DFT results

orthorhombic CsGaH4 (Pnma) by HSE (remark: doubtful: two programs disagree under PBEsol) -> formation energy -0.24 eV/atom
tetragonal Ta3WMn2 (P4/mmm) by LDA (remark: doubtful: it includes the strain energy of another functional's geometry) -> formation energy -0.14 eV/atom
ZnCd2Hg2Se2Te3 (Cm) by PET-OMAD-S (machine-learned potential) -> formation energy -0.33 eV/atom
TaNbC (P3m1) by MS-B86bl (remark: doubtful: it includes the strain energy of another functional's geometry) -> formation energy -0.58 eV/atom